Relaxed structures from a DFT study of S on As's site at the As core of the Frank partial of vacancy type in GaAs (F-43m)

They can include metastable forms and reference structures, such as a clean host or a free molecule. Learned potentials proposed many of the starting structures, and made any amorphous part.

The defect in the dipole's cell (As307Ga308S, charge +1), relaxed in r2SCAN:
616
Lattice="21.3215 -21.2769 -1.8854 20.0624 21.2769 1.9412 0 0 16.0337" pbc="T T T"
Ga 23.982 -14.349 0.044
As 24.007 -11.887 0.036
Ga 26.337 -11.065 -0.004
As 26.315 -8.603 0.021
Ga 21.715 -7.767 0.044
Ga 28.553 -7.614 -0.004
As 33.071 -7.417 0.031
Ga 7.86 -6.685 0.038
Ga 35.279 -6.243 0.049
As 21.714 -5.32 0.045
As 28.516 -5.206 0.019
Ga 24.017 -4.559 0.033
As 7.897 -4.218 0.029
Ga 30.554 -3.873 0.033
Ga 10.263 -3.699 -0.043
As 35.284 -3.722 0.046
Ga 3.348 -2.99 0.029
As 24.1 -2.123 0.031
Ga 29.537 -1.696 0.033
Ga 26.362 -1.233 0.015
As 3.489 -0.506 0.046
As 37.716 -0.353 0.044
As 19.12 -18.346 0.086
Ga 21.508 -17.585 0.088
As 21.617 -15.124 0.063
Ga 16.961 -14.11 0.071
As 17.016 -11.644 0.064
Ga 19.364 -10.959 0.058
Ga 12.438 -10.428 0.072
As 19.391 -8.508 0.055
As 12.452 -7.973 0.083
Ga 14.819 -7.41 0.053
As 14.847 -4.974 0.052
Ga 17.195 -4.346 0.058
Ga 37.644 -2.848 0.051
As 17.242 -1.923 0.076
Ga 19.56 -1.184 0.058
Ga 12.613 -0.736 0.073
Ga 10.883 3.38 0.359
As 12.637 1.619 0.893
Ga 9.521 7.64 1.78
As 9.537 10.087 1.847
As 7.454 6.152 1.907
As 14.07 7.687 1.904
As 16.314 11.037 1.945
Ga 11.697 11.378 1.915
Ga 27.518 -14.304 2.011
As 27.504 -11.803 2.027
Ga 22.844 -11.059 2.044
Ga 29.702 -10.613 2.005
As 22.858 -8.6 2.045
As 29.772 -8.151 2.026
Ga 25.17 -7.787 2.029
Ga 31.898 -6.761 2.04
As 25.16 -5.333 2.034
Ga 27.414 -4.391 2.022
As 31.889 -4.255 2.039
As 4.49 -3.875 2.031
Ga 6.874 -3.236 2.045
Ga 34.059 -2.925 2.044
As 27.721 -1.959 2.028
Ga 22.993 -1.262 2.04
As 34.07 -0.302 2.036
Ga 4.803 0.285 2.021
Ga 38.955 0.452 2.047
Ga 31.874 0.989 2.025
As 22.979 1.166 2.037
Ga 25.289 1.943 2.025
Ga 18.51 2.097 2.043
As 4.986 2.792 2.007
As 32.161 3.47 2.016
Ga 7.398 3.552 2.028
Ga 34.548 4.025 2.019
As 25.293 4.348 2.015
As 18.496 4.525 2.018
Ga 27.642 4.911 2.014
Ga 20.8 5.295 2.009
As 34.665 6.51 2.007
As 27.726 7.343 1.999
As 20.837 7.731 1.986
Ga 30.107 7.843 2.003
Ga 23.156 8.462 1.991
Ga 16.328 8.598 1.958
As 30.131 10.299 1.994
As 23.185 10.903 1.977
Ga 25.526 11.575 1.983
Ga 18.62 11.863 1.961
As 25.557 14.02 1.973
As 18.639 14.318 1.95
Ga 20.978 15.089 1.962
As 21.041 17.548 1.954
As 22.695 -18.416 2.096
Ga 17.95 -17.494 2.089
As 25.166 -15.159 2.05
As 18.084 -15.017 2.074
Ga 20.449 -14.285 2.069
As 20.504 -11.822 2.06
As 13.559 -11.352 2.066
Ga 15.912 -10.73 2.069
As 15.932 -8.277 2.068
As 8.96 -7.597 2.05
Ga 18.28 -7.636 2.061
Ga 11.311 -7 2.058
As 18.298 -5.196 2.064
As 11.319 -4.513 2.063
Ga 20.614 -4.467 2.052
Ga 13.723 -4.141 2.055
As 20.684 -2.028 2.053
As 13.694 -1.73 2.064
Ga 16.079 -1.087 2.058
As 7.137 -0.736 2.053
As 16.23 1.312 2.07
Ga 13.931 5.292 2.104
As 11.513 4.763 2.478
As 12.692 1.54 3.382
As 10.839 6.909 3.659
Ga 12.903 8.298 3.907
As 12.898 10.73 3.919
Ga 15.14 11.783 3.948
As 15.153 14.258 3.938
As 17.505 17.596 3.944
As 19.971 20.868 3.945
Ga 26.302 -11.059 4.04
As 26.3 -8.598 4.04
As 12.455 -7.957 4.039
Ga 28.526 -7.587 4.025
As 33.08 -7.454 4.037
As 28.504 -5.188 4.034
Ga 24.021 -4.564 4.044
Ga 30.553 -3.873 4.04
As 35.284 -3.731 4.044
Ga 3.349 -2.982 4.026
As 24.098 -2.127 4.047
Ga 29.534 -1.697 4.014
Ga 19.552 -1.172 4.043
Ga 26.36 -1.238 4.039
As 3.497 -0.496 4
As 37.714 -0.355 4.049
Ga 1.163 0.387 3.992
As 30.534 0.496 4.033
Ga 35.363 0.516 4.032
As 26.389 1.142 4.04
Ga 21.846 2.009 4.037
Ga 15.03 2.141 3.998
As 35.628 3.045 4.027
Ga 3.764 3.642 3.99
As 28.733 4.106 4.038
As 21.893 4.443 4.021
Ga 31.124 4.467 4.033
Ga 24.207 5.179 4.032
Ga 17.411 5.356 4.031
As 31.219 6.923 4.013
Ga 33.586 7.466 4.016
As 24.267 7.607 3.995
As 17.429 7.785 3.978
Ga 26.611 8.255 3.982
Ga 19.732 8.581 3.991
As 26.644 10.687 3.982
As 19.75 11.026 3.971
Ga 29.02 11.221 3.995
Ga 22.077 11.778 3.979
As 22.116 14.232 3.969
Ga 24.468 14.932 3.98
Ga 17.471 15.128 3.952
Ga 19.872 18.39 3.954
As 19.12 -18.348 4.096
Ga 21.508 -17.59 4.101
As 21.611 -15.127 4.077
Ga 23.971 -14.353 4.063
Ga 16.966 -14.115 4.079
As 23.987 -11.89 4.057
As 17.021 -11.65 4.07
Ga 19.371 -10.962 4.068
Ga 12.445 -10.414 4.055
As 19.394 -8.51 4.064
Ga 21.72 -7.772 4.055
Ga 14.817 -7.382 4.076
Ga 7.861 -6.675 4.059
Ga 35.282 -6.256 4.053
As 21.717 -5.324 4.055
As 14.835 -4.937 4.085
Ga 17.188 -4.332 4.064
As 7.899 -4.204 4.068
Ga 37.641 -2.851 4.058
As 17.233 -1.907 4.052
Ga 12.675 -0.791 4.103
Ga 8.24 0.077 4.146
As 19.538 1.26 4.076
As 8.545 2.585 4.059
As 15.136 4.533 4.054
Ga 10.262 -3.674 4.168
Ga 10.983 3.175 4.247
As 10.339 -1.248 4.804
Ga 28.607 1.816 4.794
Ga 9.552 7.344 5.797
As 9.611 9.888 5.826
As 7.363 6.132 5.902
As 13.992 7.535 5.938
Ga 11.696 11.328 5.922
Ga 27.504 -14.322 6.048
As 27.514 -11.819 6.037
Ga 29.737 -10.67 5.969
As 29.787 -8.19 6.001
Ga 31.899 -6.772 6.035
Ga 27.413 -4.385 6.042
As 31.892 -4.259 6.039
As 4.467 -3.871 6.037
Ga 34.075 -2.944 6.049
As 27.736 -1.955 6.039
Ga 22.964 -1.27 6.046
As 34.13 -0.334 6.044
Ga 4.662 0.319 6.027
Ga 31.934 0.868 6.034
As 22.928 1.158 6.04
Ga 25.211 1.904 6.031
As 4.953 2.802 5.998
As 32.16 3.406 6.024
Ga 7.364 3.587 6.024
Ga 34.535 4.015 6.03
As 25.326 4.332 6.021
Ga 27.663 5.047 6.019
Ga 20.796 5.285 6.031
As 34.667 6.501 6.022
As 27.711 7.443 6.007
As 20.85 7.726 5.992
Ga 30.111 7.864 6.01
Ga 16.251 8.525 5.977
Ga 23.166 8.467 5.998
As 30.14 10.316 6.002
As 23.191 10.906 5.985
As 16.287 10.984 5.957
Ga 25.536 11.56 5.992
Ga 18.598 11.84 5.971
As 25.564 14.012 5.987
As 18.629 14.301 5.959
Ga 20.971 15.083 5.968
As 21.041 17.546 5.959
As 22.7 -18.417 6.112
Ga 17.951 -17.492 6.098
As 25.156 -15.164 6.075
As 18.089 -15.014 6.087
Ga 20.457 -14.285 6.088
As 20.505 -11.822 6.076
As 13.55 -11.33 6.071
Ga 22.845 -11.06 6.072
Ga 15.911 -10.74 6.072
As 22.858 -8.6 6.062
As 15.932 -8.292 6.068
Ga 25.17 -7.787 6.054
As 8.979 -7.602 6.058
Ga 18.277 -7.635 6.067
Ga 11.362 -7.116 6.07
As 25.16 -5.332 6.05
As 18.29 -5.196 6.067
As 11.409 -4.684 6.075
Ga 20.606 -4.469 6.057
Ga 13.736 -4.008 6.086
Ga 6.831 -3.196 6.061
As 20.649 -2.031 6.057
As 13.838 -1.551 6.119
Ga 16.19 -1.029 6.071
As 6.918 -0.662 6.081
Ga 38.963 0.449 6.055
As 16.024 1.377 6.113
Ga 18.368 2.112 6.065
As 18.489 4.536 6.054
Ga 13.891 5.092 6.065
As 12.107 3.434 6.368
As 10.376 -1.209 7.333
Ga 28.607 1.819 7.267
As 10.71 6.865 7.844
Ga 12.832 8.221 7.935
As 12.882 10.679 7.93
As 15.146 14.25 7.947
Ga 28.556 -7.622 8.028
As 33.074 -7.44 8.044
As 28.519 -5.212 8.032
As 7.915 -4.199 8.04
Ga 30.554 -3.874 8.04
Ga 10.275 -3.643 7.976
Ga 3.352 -2.975 8.042
As 24.095 -2.122 8.047
Ga 29.536 -1.697 8.041
Ga 26.357 -1.232 8.032
Ga 8.33 0.18 7.955
Ga 1.162 0.388 8.031
As 30.532 0.497 8.032
As 26.388 1.148 8.025
As 19.546 1.258 8.04
Ga 21.85 2.009 8.045
As 8.589 2.798 8.037
As 35.63 3.043 8.033
Ga 3.773 3.639 8.004
As 28.732 4.113 8.005
As 21.899 4.443 8.036
Ga 31.125 4.468 8.012
Ga 24.211 5.179 8.011
As 31.219 6.925 8.012
Ga 33.582 7.481 8.018
As 24.265 7.608 8.008
As 17.441 7.781 7.979
Ga 26.609 8.253 8.028
Ga 19.739 8.579 7.987
As 26.643 10.685 8.008
As 19.753 11.025 7.975
Ga 29.017 11.22 8.006
Ga 15.118 11.767 7.952
Ga 22.078 11.779 7.985
As 22.113 14.233 7.975
Ga 24.462 14.935 7.982
Ga 17.467 15.126 7.959
As 17.507 17.597 7.951
Ga 19.879 18.394 7.961
As 19.997 20.872 7.952
As 19.122 -18.344 8.105
Ga 21.511 -17.584 8.112
As 21.627 -15.123 8.097
Ga 23.997 -14.351 8.1
Ga 16.965 -14.109 8.088
As 24.013 -11.889 8.076
As 17.018 -11.643 8.08
Ga 26.344 -11.073 8.075
Ga 19.365 -10.958 8.077
Ga 12.439 -10.424 8.087
As 26.318 -8.609 8.054
As 19.39 -8.506 8.072
As 12.453 -7.967 8.097
Ga 21.715 -7.766 8.064
Ga 14.818 -7.398 8.064
Ga 7.868 -6.67 8.053
Ga 35.277 -6.252 8.062
As 21.712 -5.319 8.061
As 14.843 -4.96 8.061
Ga 24.015 -4.558 8.051
Ga 17.189 -4.328 8.073
As 35.284 -3.728 8.061
Ga 37.642 -2.85 8.067
As 17.229 -1.904 8.094
Ga 19.548 -1.175 8.075
Ga 12.684 -0.595 8.104
As 3.496 -0.49 8.054
As 37.715 -0.355 8.061
Ga 35.365 0.515 8.055
Ga 10.71 4.356 8.141
As 15.104 4.527 8.106
Ga 17.381 5.353 8.069
Ga 14.927 2.126 8.226
As 12.57 1.739 8.898
Ga 9.455 7.574 9.803
As 7.382 6.15 9.948
As 14.082 7.672 9.946
As 9.545 10.034 9.91
Ga 11.698 11.346 9.927
As 29.787 -8.155 10.041
Ga 31.893 -6.752 10.047
Ga 27.415 -4.39 10.035
As 31.89 -4.246 10.045
As 4.501 -3.862 10.042
Ga 6.887 -3.205 10.04
As 27.723 -1.958 10.036
As 7.166 -0.693 10.024
Ga 4.811 0.291 10.032
Ga 31.875 0.99 10.04
Ga 25.287 1.943 10.041
As 4.974 2.793 10.023
As 32.162 3.47 10.031
Ga 7.372 3.575 10.023
Ga 34.549 4.025 10.034
As 25.291 4.349 10.032
Ga 27.641 4.912 10.03
Ga 20.802 5.297 10.043
As 34.668 6.51 10.023
As 27.726 7.344 10.016
As 20.837 7.735 10.006
Ga 30.108 7.844 10.019
Ga 23.156 8.466 10.009
Ga 16.33 8.597 9.973
As 30.133 10.299 10.01
As 23.189 10.909 9.993
As 16.314 11.035 9.961
Ga 25.531 11.582 10
Ga 18.62 11.864 9.974
As 25.565 14.03 9.988
As 18.642 14.319 9.966
Ga 20.98 15.094 9.977
As 21.045 17.553 9.97
As 22.703 -18.416 10.119
Ga 17.951 -17.494 10.107
As 25.209 -15.164 10.111
As 18.084 -15.016 10.094
Ga 20.45 -14.285 10.094
Ga 27.588 -14.318 10.096
As 20.502 -11.821 10.081
As 27.567 -11.812 10.083
As 13.559 -11.351 10.08
Ga 22.842 -11.057 10.073
Ga 15.911 -10.727 10.083
Ga 29.803 -10.626 10.127
As 22.859 -8.598 10.066
As 15.929 -8.273 10.08
Ga 25.172 -7.784 10.056
As 8.963 -7.596 10.063
Ga 18.277 -7.63 10.075
Ga 11.311 -6.993 10.071
As 25.16 -5.33 10.052
As 18.294 -5.19 10.076
As 11.324 -4.508 10.073
Ga 20.61 -4.463 10.067
Ga 13.729 -4.13 10.072
Ga 34.059 -2.921 10.056
As 20.678 -2.024 10.068
As 13.694 -1.731 10.077
Ga 22.989 -1.259 10.056
Ga 16.069 -1.074 10.092
As 34.071 -0.3 10.051
Ga 38.957 0.454 10.063
As 22.976 1.169 10.051
As 16.236 1.323 10.099
Ga 18.509 2.097 10.069
As 18.502 4.526 10.067
Ga 13.978 5.278 10.121
As 11.568 4.761 10.52
As 12.746 1.47 11.436
As 10.863 6.89 11.672
Ga 12.889 8.343 11.921
Ga 28.537 -7.581 12.036
As 33.087 -7.399 12.048
As 28.503 -5.183 12.047
Ga 3.349 -2.989 12.036
Ga 29.538 -1.696 12.028
As 3.494 -0.507 12.004
Ga 1.165 0.388 12.007
As 30.536 0.498 12.049
Ga 35.365 0.518 12.048
Ga 15.035 2.13 12.037
As 8.547 2.537 12.039
As 35.628 3.047 12.044
Ga 3.778 3.635 12.019
As 21.9 4.442 12.047
Ga 31.125 4.467 12.048
As 31.219 6.923 12.028
Ga 33.585 7.466 12.03
As 24.268 7.608 12.012
As 17.421 7.786 12.003
Ga 26.611 8.256 11.998
Ga 19.727 8.58 12.01
As 26.645 10.689 11.997
As 12.893 10.77 11.951
As 19.749 11.028 11.986
Ga 29.021 11.222 12.01
Ga 15.136 11.793 11.957
Ga 22.077 11.782 11.994
As 22.12 14.238 11.984
As 15.156 14.267 11.954
Ga 24.474 14.942 11.993
Ga 17.473 15.133 11.966
As 17.507 17.6 11.96
Ga 19.874 18.393 11.969
As 19.972 20.87 11.961
As 19.123 -18.346 12.115
Ga 21.512 -17.59 12.121
As 21.616 -15.128 12.099
Ga 23.979 -14.354 12.09
Ga 16.96 -14.114 12.094
As 23.996 -11.89 12.077
As 17.016 -11.648 12.085
Ga 26.32 -11.07 12.059
Ga 19.364 -10.959 12.083
Ga 12.444 -10.416 12.068
As 26.311 -8.602 12.058
As 19.391 -8.507 12.078
As 12.455 -7.962 12.051
Ga 21.716 -7.767 12.069
Ga 14.817 -7.389 12.092
Ga 7.857 -6.68 12.067
Ga 35.286 -6.232 12.065
As 21.716 -5.32 12.068
As 14.838 -4.948 12.097
Ga 24.02 -4.559 12.058
Ga 17.188 -4.336 12.083
As 7.894 -4.21 12.066
Ga 30.555 -3.873 12.051
As 35.287 -3.715 12.06
Ga 37.645 -2.843 12.074
As 24.101 -2.123 12.06
As 17.233 -1.912 12.073
Ga 19.552 -1.176 12.065
Ga 26.365 -1.238 12.054
Ga 12.678 -0.831 12.138
As 37.717 -0.349 12.065
Ga 8.231 0.046 12.149
As 26.391 1.143 12.054
As 19.547 1.256 12.095
Ga 21.852 2.008 12.058
As 28.735 4.107 12.053
As 15.094 4.526 12.124
Ga 24.212 5.18 12.053
Ga 17.383 5.354 12.071
Ga 10.26 -3.696 12.178
Ga 11.01 3.035 12.183
As 10.331 -1.278 12.82
Ga 28.609 1.818 12.81
Ga 29.818 -10.653 13.866
Ga 9.981 6.284 13.936
As 9.772 9.8 13.857
Ga 11.617 11.405 13.922
As 27.572 -11.825 14.03
As 29.792 -8.172 14.018
Ga 31.891 -6.752 14.047
Ga 4.642 0.279 14.043
Ga 25.217 1.902 14.049
As 4.958 2.749 14.022
As 32.159 3.406 14.041
Ga 7.374 3.476 14.032
Ga 34.534 4.016 14.046
As 25.334 4.33 14.038
Ga 27.668 5.047 14.035
As 7.486 5.979 13.976
As 34.663 6.502 14.037
As 27.712 7.443 14.023
As 13.987 7.626 13.965
As 20.848 7.725 14.009
Ga 30.111 7.864 14.026
Ga 23.165 8.465 14.014
Ga 16.265 8.566 13.998
As 30.139 10.315 14.018
As 23.187 10.904 14.001
As 16.292 11.017 13.974
Ga 25.533 11.558 14.008
Ga 18.604 11.85 13.986
As 25.559 14.009 14.001
As 18.632 14.31 13.975
Ga 20.973 15.085 13.983
As 21.041 17.546 13.973
As 22.71 -18.418 14.129
Ga 17.948 -17.493 14.114
As 25.199 -15.168 14.079
As 18.081 -15.014 14.101
Ga 20.445 -14.284 14.097
Ga 27.574 -14.336 14.058
As 20.499 -11.82 14.087
As 13.547 -11.331 14.088
Ga 22.837 -11.055 14.076
Ga 15.908 -10.742 14.09
As 22.857 -8.595 14.073
As 15.931 -8.296 14.085
Ga 25.17 -7.779 14.058
As 8.973 -7.606 14.072
Ga 18.276 -7.64 14.084
Ga 11.36 -7.135 14.083
As 25.16 -5.325 14.063
As 18.293 -5.202 14.083
As 11.408 -4.709 14.085
Ga 20.609 -4.472 14.074
Ga 27.415 -4.382 14.057
As 31.889 -4.241 14.061
Ga 13.739 -4.047 14.106
As 4.453 -3.889 14.052
Ga 6.818 -3.237 14.065
Ga 34.074 -2.937 14.067
As 20.657 -2.036 14.074
As 27.742 -1.953 14.056
As 13.84 -1.593 14.143
Ga 22.972 -1.272 14.063
Ga 16.192 -1.053 14.099
As 6.891 -0.719 14.069
As 34.132 -0.33 14.061
Ga 38.966 0.452 14.072
Ga 31.935 0.869 14.051
As 22.936 1.156 14.058
As 16.046 1.355 14.128
Ga 18.388 2.106 14.086
As 18.483 4.531 14.076
Ga 13.834 5.212 14.093
Ga 20.794 5.285 14.051
As 11.497 4.305 14.218
As 10.319 -1.272 15.344
Ga 28.609 1.82 15.283
Ga 12.867 8.403 15.947
As 12.886 10.817 15.927
Ga 8.236 0.046 15.994
Ga 1.162 0.386 16.049
As 30.533 0.498 16.049
As 26.392 1.147 16.044
Ga 3.79 3.632 16.018
As 28.734 4.113 16.023
As 21.907 4.439 16.048
Ga 31.126 4.469 16.03
Ga 24.217 5.178 16.025
As 31.218 6.925 16.029
S 10.856 7.178 15.96
Ga 33.58 7.48 16.035
As 24.265 7.606 16.024
As 17.432 7.782 15.995
Ga 26.609 8.251 16.044
Ga 19.736 8.574 16.004
As 26.639 10.682 16.023
As 19.746 11.02 15.992
Ga 29.013 11.217 16.021
Ga 15.14 11.812 15.974
Ga 22.072 11.771 16.002
As 22.105 14.224 15.992
As 15.157 14.284 15.964
Ga 24.453 14.921 15.999
Ga 17.477 15.141 15.976
As 17.512 17.608 15.968
Ga 19.883 18.398 15.977
As 20 20.874 15.969
Ga 35.365 0.515 16.074
As 19.557 1.248 16.059
Ga 21.859 2.005 16.064
As 8.525 2.563 16.086
As 35.627 3.043 16.051
As 15.024 4.542 16.102
Ga 17.342 5.353 16.065
Ga 14.991 2.152 16.212
